Calculated properties

Cs2PbBr4 in C2/m, #12, at the lattice parameters of Rb2PbBr4 | HSE | average nearest-neighbor distance: 3.145 Å | mean bond length between the Cs site and its 7 nearest neighbours: 3.611 Å
Ti3SSe2Te3 in P3m1, #156, at the lattice parameters of Hf3SSe2Te3 | r2SCAN+rVV10 | average nearest-neighbor distance: 2.667 Å | average Ti-site bond length (first coordination sphere): 2.656 Å
Co3Pt4Cu5 in P3m1, #156, at the lattice parameters of Co3Ag4Cu5 | r²SCAN | average nearest-neighbor distance: 2.576 Å | mean bond length between the Pt site and its 12 nearest neighbours: 2.748 Å
La8P3NS3 in R-3m, +2% biaxial strain in the (10-10) plane, other dimensions held | GGA-PBEsol | average nearest-neighbor distance: 2.811 Å | shortest S nearest-neighbour distance: 2.945 Å | d_max from S to its first coordination shell: 2.999 Å
VTa5C6 in C2/m, #12, at the lattice parameters of VZr5C6 | r²SCAN | average nearest-neighbor distance: 2.301 Å | mean bond length between the Ta site and its 6 nearest neighbours: 2.313 Å
GeSi12C in R3m, +1.5% biaxial strain in the (0001) plane, other dimensions held | r²SCAN | average nearest-neighbor distance: 2.283 Å | shortest Si nearest-neighbour distance: 1.914 Å | d_max from Si to its first coordination shell: 2.409 Å
Tl2PbZn2S4 in C2/m, #12, at the lattice parameters of Cs2PbZn2S4 | HSE | average nearest-neighbor distance: 2.595 Å | mean bond length between the Tl site and its 14 nearest neighbours: 3.750 Å
HfTiRh6In4 in Amm2, #38, (001) in-plane biaxial strain of +2%, no out-of-plane cell relaxation | r²SCAN | average nearest-neighbor distance: 2.736 Å | shortest Rh nearest-neighbour distance: 2.694 Å | d_max from Rh to its first coordination shell: 3.516 Å
K2Li2HfS4 in C2/m, #12, strained +2.25% in shear between [010] and [001] | HSE | average nearest-neighbor distance: 2.562 Å | shortest S nearest-neighbour distance: 2.335 Å | d_max from S to its first coordination shell: 2.610 Å
HfNb3O8 in R-3m, #166, at the lattice parameters of HfZr3O8 | r²SCAN | average nearest-neighbor distance: 2.181 Å | mean bond length between the Nb site and its 8 nearest neighbours: 2.193 Å
GaHfZr2N4 in P2/m, #10, at the lattice parameters of ScHfZr2N4 | GGA-PBEsol | average nearest-neighbor distance: 2.220 Å | mean bond length between the Ga site and its 6 nearest neighbours: 2.184 Å
WO3 in P4/nmm, #129, strained +0.75% in shear between [001] and [100] | HSE (remark: doubtful: two programs disagree under PBEsol) | average nearest-neighbor distance: 1.816 Å | shortest W nearest-neighbour distance: 1.740 Å | d_max from W to its first coordination shell: 2.215 Å
KTaO3 in Pm-3m, #221, (110) in-plane biaxial strain of +2%, no out-of-plane cell relaxation | HSE | average nearest-neighbor distance: 2.179 Å | shortest Ta nearest-neighbour distance: 2.014 Å | d_max from Ta to its first coordination shell: 2.034 Å
SnSe2 in R-3m, #166, at the lattice parameters of PtSe2 | r2SCAN+rVV10 | average nearest-neighbor distance: 2.656 Å | mean bond length between the Sn site and its 6 nearest neighbours: 2.656 Å
Ag4WO5 in I4/m, #87, (001) in-plane biaxial strain of +2%, no out-of-plane cell relaxation | r²SCAN | average nearest-neighbor distance: 2.081 Å | shortest O nearest-neighbour distance: 1.910 Å | d_max from O to its first coordination shell: 1.935 Å
Zr3GeO8 in I-42m, +1.2% shear strain between [001] and [110] | HSE | average nearest-neighbor distance: 1.938 Å | shortest Ge nearest-neighbour distance: 1.771 Å | d_max from Ge to its first coordination shell: 1.772 Å
Mn2FeNi2CoAl2 in P-4m2, #115, at the lattice parameters of Mn2FeIr2CoAl2 | GGA-PBEsol | average nearest-neighbor distance: 2.518 Å | mean bond length between the Ni site and its 8 nearest neighbours: 2.523 Å
SmAuGe in Cmc2_1, #36, (0001) in-plane biaxial strain of -3%, no out-of-plane cell relaxation | GGA-PBEsol | average nearest-neighbor distance: 2.679 Å | shortest Au nearest-neighbour distance: 2.509 Å | d_max from Au to its first coordination shell: 2.512 Å
CuAgSi4As6 in Cm, #8, at the lattice parameters of CuAgSi4P6 | GGA-PBEsol (remark: doubtful: a control may not isolate what it is meant to, or may not be quite as described) | average nearest-neighbor distance: 2.272 Å | mean bond length between the As site and its 4 nearest neighbours: 2.314 Å
Y6AsP4Bi in C2/m, #12, ε = +1.6% along [001], all other strain components zero | r²SCAN | average nearest-neighbor distance: 2.843 Å | shortest Y nearest-neighbour distance: 2.800 Å | d_max from Y to its first coordination shell: 3.049 Å
LaPtInO6 in P312, #149 | r²SCAN (remark: doubtful) | average nearest-neighbor distance: 2.031 Å
Ba4NiBiO8 in Cmmm, +4.5% uniaxial strain along [001], other dimensions held | r²SCAN | average nearest-neighbor distance: 2.226 Å | shortest O nearest-neighbour distance: 1.954 Å | d_max from O to its first coordination shell: 2.175 Å
FeV2InN in P4/mmm, on the lattice of FeCo2InN | GGA-PBEsol | average nearest-neighbor distance: 2.057 Å | mean bond length between the V site and its 2 nearest neighbours: 1.899 Å
PdF2-type NiF2 in Pa-3, #205, UUDD spin arrangement | GGA-PBEsol | average nearest-neighbor distance: 2.011 Å